Compound & Space group & System & Functional & Remark & Result \\
\hline
dissociation step CNH(ad) → NH(ad) + C(ad) on a C54-TiSi2(131) slab terminated by Si and Ti atoms (lattice constants a < b < c) & - & - & r2SCAN+rVV10//rev-vdW-DF2 & not checked against measurements; the surface itself rearranges & reaction energy (each species adsorbed separately) -0.95 eV \\
carborundum (SiC) & No. 186 & (0001) double Shockley stacking fault (5,1), 6H polytype, Zhdanov numbers counted towards the Si face & HSE06 on r2SCAN geometries & not checked against measurements & fault energy 19.4 mJ/m² \\